The (11-22) surface of Pd2HfGa in P63/mmc was studied in PBEsol, where its surface energy σ equals 1.90 J/m^2.